NaCr<sub>2</sub>H<sub>5</sub> (space group #107); r2SCAN; crystallographic density D<sub>x</sub>: 2.58 g/cc; cohesive energy per atom: 2.20 eV per atom; DOS(E<sub>F</sub>): 0.20 per eV per atom
Li<sub>3</sub>Cu<sub>2</sub>Ag<sub>4</sub>Ga<sub>3</sub> (space group #139); r2SCAN; crystallographic density D<sub>x</sub>: 7.50 g/cc; E<sub>hull</sub> (compound itself excluded from the hull): 9 meV per atom; cohesive energy per atom: 2.90 eV per atom; DOS(E<sub>F</sub>): 0.27 per eV per atom
Mg<sub>7</sub>Bi (space group #187); r2SCAN+rVV10; crystallographic density D<sub>x</sub>: 3.39 g/cc; E<sub>hull</sub> (compound itself excluded from the hull): 61 meV per atom; cohesive energy per atom: 1.94 eV per atom; DOS(E<sub>F</sub>): 0.38 per eV per atom
KOs<sub>2</sub>O<sub>6</sub> (space group #225); PBE; crystallographic density D<sub>x</sub>: 7.57 g/cc; cohesive energy per atom: 5.18 eV per atom; DOS(E<sub>F</sub>): 0.47 per eV per atom
AgSnF<sub>8</sub> (space group #9); r2SCAN; crystallographic density D<sub>x</sub>: 4.53 g/cc; cohesive energy per atom: 3.05 eV per atom
LaAuO<sub>2</sub> (space group #166); r2SCAN; crystallographic density D<sub>x</sub>: 7.88 g/cc; E<sub>hull</sub> (compound itself excluded from the hull): 60 meV per atom
NH<sub>3</sub>Br (space group #8); r2SCAN+D4; crystallographic density D<sub>x</sub>: 1.86 g/cc
BeV<sub>4</sub>O<sub>8</sub> (space group #216); r2SCAN+U; crystallographic density D<sub>x</sub>: 4.40 g/cc; E<sub>hull</sub> (compound itself excluded from the hull): 148 meV per atom
K<sub>2</sub>Be<sub>5</sub>H<sub>12</sub> (space group #1); r2SCAN; crystallographic density D<sub>x</sub>: 1.09 g/cc; E<sub>hull</sub> (compound itself excluded from the hull): 13 meV per atom; cohesive energy per atom: 2.77 eV per atom
HfCoB4 (space group Cmmm); r2SCAN; crystallographic density D<sub>x</sub>: 9.08 g/cc; E<sub>hull</sub> (compound itself excluded from the hull): 24 meV per atom; cohesive energy per atom: 6.58 eV per atom; DOS(E<sub>F</sub>): 0.34 per eV per atom
ordered Mg<sub>0.5</sub>Hg<sub>0.25</sub>Zn<sub>0.25</sub>Po (space group #31); r2SCAN+rVV10; crystallographic density D<sub>x</sub>: 6.74 g/cc; E<sub>hull</sub> (compound itself excluded from the hull): 28 meV per atom; cohesive energy per atom: 2.40 eV per atom
K3SiF7 (space group R-3); PBE; crystallographic density D<sub>x</sub>: 2.51 g/cc; E<sub>hull</sub> (compound itself excluded from the hull): 16 meV per atom; cohesive energy per atom: 4.44 eV per atom
SrSi<sub>2</sub>O<sub>5</sub> (space group #15); PBE; crystallographic density D<sub>x</sub>: 4.23 g/cc; E<sub>hull</sub> (compound itself excluded from the hull): 157 meV per atom; cohesive energy per atom: 6.06 eV per atom
Y<sub>3</sub>Mg<sub>3</sub>Al<sub>2</sub>Si (space group #189); r2SCAN; crystallographic density D<sub>x</sub>: 3.37 g/cc; E<sub>hull</sub> (compound itself excluded from the hull): 65 meV per atom; cohesive energy per atom: 3.66 eV per atom; DOS(E<sub>F</sub>): 0.62 per eV per atom
Ti9S10 (space group P-6m2); PBE; crystallographic density D<sub>x</sub>: 4.13 g/cc; E<sub>hull</sub> (compound itself excluded from the hull): 57 meV per atom; cohesive energy per atom: 5.55 eV per atom; DOS(E<sub>F</sub>): 0.58 per eV per atom
Co<sub>5</sub>B<sub>2</sub>P (space group #140); r2SCAN; crystallographic density D<sub>x</sub>: 7.89 g/cc; E<sub>hull</sub> (compound itself excluded from the hull): 62 meV per atom; cohesive energy per atom: 5.18 eV per atom; DOS(E<sub>F</sub>): 0.47 per eV per atom
HfIrB (space group Pnma); r2SCAN; crystallographic density D<sub>x</sub>: 15.73 g/cc; E<sub>hull</sub> (compound itself excluded from the hull): 162 meV per atom; cohesive energy per atom: 7.41 eV per atom; DOS(E<sub>F</sub>): 0.35 per eV per atom
CsCu2I3 (space group Cmcm); PBE; crystallographic density D<sub>x</sub>: 4.74 g/cc; E<sub>hull</sub> (compound itself excluded from the hull): 5 meV per atom; cohesive energy per atom: 2.58 eV per atom; vs observed: density = 5.01 g/cm³ (single crystal)
BaZrTeO6 (space group P-6c2); r2SCAN; crystallographic density D<sub>x</sub>: 5.15 g/cc; cohesive energy per atom: 5.54 eV per atom
VPtSi (space group #62), spin-restricted; r2SCAN; crystallographic density D<sub>x</sub>: 10.84 g/cc; cohesive energy per atom: 5.67 eV per atom; DOS(E<sub>F</sub>): 0.66 per eV per atom
BiF<sub>3</sub> (space group #148); PBE; crystallographic density D<sub>x</sub>: 2.45 g/cc; E<sub>hull</sub> (compound itself excluded from the hull): 96 meV per atom; cohesive energy per atom: 3.82 eV per atom; vs observed: BiF3 (cubic, Fm-3m): density = 8.3 g/cm³ (298 K); BiF3 (phase not stated): cohesive energy = 3.47 eV per atom (heats of formation)
HfZr<sub>2</sub>VAl<sub>3</sub> (space group #187); r2SCAN; crystallographic density D<sub>x</sub>: 6.35 g/cc; cohesive energy per atom: 5.06 eV per atom; DOS(E<sub>F</sub>): 0.48 per eV per atom
RbPtH (space group #63); r2SCAN; crystallographic density D<sub>x</sub>: 6.51 g/cc; cohesive energy per atom: 3.24 eV per atom
LaLu<sub>2</sub>Pt<sub>2</sub> (space group #156); PBEsol; crystallographic density D<sub>x</sub>: 12.08 g/cc; DOS(E<sub>F</sub>): 0.43 per eV per atom
FeGaO<sub>2</sub>F<sub>2</sub> (space group #109); r2SCAN+U; crystallographic density D<sub>x</sub>: 5.01 g/cc; E<sub>hull</sub> (compound itself excluded from the hull): 103 meV per atom
NaTiF<sub>5</sub> (space group #14); r2SCAN+rVV10; crystallographic density D<sub>x</sub>: 3.05 g/cc; cohesive energy per atom: 5.01 eV per atom
Sr<sub>7</sub>Co<sub>2</sub>O<sub>10</sub> (space group #44); r2SCAN; crystallographic density D<sub>x</sub>: 5.24 g/cc; E<sub>hull</sub> (compound itself excluded from the hull): 35 meV per atom; cohesive energy per atom: 5.20 eV per atom; DOS(E<sub>F</sub>): 0.18 per eV per atom
BaSm2PtO5 (space group P4/mbm); PBE; crystallographic density D<sub>x</sub>: 8.77 g/cc; E<sub>hull</sub> (compound itself excluded from the hull): 5 meV per atom
ordered BaTe<sub>0.5</sub>Se<sub>1.5</sub> (space group #1); r2SCAN+rVV10; crystallographic density D<sub>x</sub>: 5.07 g/cc; cohesive energy per atom: 4.07 eV per atom
1T-Ta<sub>2</sub>CS<sub>2</sub>; r2SCAN+rVV10; crystallographic density D<sub>x</sub>: 9.08 g/cc; cohesive energy per atom: 7.19 eV per atom; DOS(E<sub>F</sub>): 0.26 per eV per atom
PaUTe<sub>8</sub> (space group #124); r2SCAN; crystallographic density D<sub>x</sub>: 6.73 g/cc; E<sub>hull</sub> (compound itself excluded from the hull): 59 meV per atom; cohesive energy per atom: 3.64 eV per atom; DOS(E<sub>F</sub>): 0.56 per eV per atom
ordered Cs<sub>0.5</sub>Li<sub>0.5</sub>Ge (space group #227); r2SCAN; crystallographic density D<sub>x</sub>: 3.78 g/cc; E<sub>hull</sub> (compound itself excluded from the hull): 8 meV per atom; cohesive energy per atom: 2.82 eV per atom